Calculations on PtRh2Zn [Cmmm] with HSE06 yield a cell volume per atom of 14 Å³/atom. With SevenNet-l3i5 (machine-learned potential), we obtain for CuAl3As2Te2 [P-4m2] (on the lattice of CuGa3As2Te2) (remark: without LO-TO splitting) a highest phonon wavenumber at q = 0 (without LO–TO splitting) of 348 cm^-1. Calculations on SnGe [R-3m, rhombohedral] (external pressure of 2 GPa) with LDA yield a cell volume per atom of 28 Å³/atom. Calculations on Li2NaTaS4 [P-42m, tetragonal] (+4.5% (001) biaxial strain) with PBEsol yield a total (electronic + ionic) dielectric constant of 4. Calculations on BaSrMg4In2Ga2 [Amm2] with LDA yield a formation energy from the elements of -0.4 eV/atom. Calculations on NbMoSi4 [C2/m] (at 1.5 GPa) with r2SCAN (remark: without LO-TO splitting) yield a highest phonon wavenumber at q = 0 (without LO–TO splitting) of 398 cm^-1. Calculations on VPd3Se4 [P-43m] (on the lattice of VNi3Se4) with PBEsol yield a ⟨dNN⟩ of 2.398 angstrom and an average of the 4 shortest interatomic distances from the Pd site of 2.382 angstrom. Calculations on Cd2HgBe2Se5 [R3m, rhombohedral] (with the lattice vectors of Cd2HgBe2S5) with RS-DDH yield a calculated bandgap of 1.7 eV.